Computed values

| formula | case | method | remark | result |
|---|---|---|---|---|
| Ge vacancy near the interface of pseudomorphic Si on Si0.75Ge0.25(001) | d_int = 7.5 Å in Si0.75Ge0.25 (interface #1), 1NN shell: 2 Ge, 2 Si | HSE06 | one site in one model; one charge is only metastable; includes a wider rearrangement of the stack; this method missed its lab check | thermodynamic charge-state transition energy (+2/+1) from the valence band top of Si0.75Ge0.25 -0.08 eV; depth of the (+2/+1) level below the Si0.75Ge0.25 conduction band minimum 1.09 eV; (+2/+1) charge transition level above the Si VBM 0.08 eV; trap depth below the Si conduction band, +2/+1 transition 0.90 eV |
| vacant Si site near the interface between a SiO2 overlayer and Si0.75Ge0.25(110) constrained to the in-plane lattice of Si | d_int = 8.5 Å in Si0.75Ge0.25 (interface #2), 1NN shell: 1 Ge, 3 Si | HISS | one site in one model; one charge is only metastable; a nearby site is lower; a lower state of another sort isn't counted; the same calculation in HSE06 missed its lab check | thermodynamic charge-state transition energy (-1/-2) from the valence band top of Si0.75Ge0.25 1.20 eV |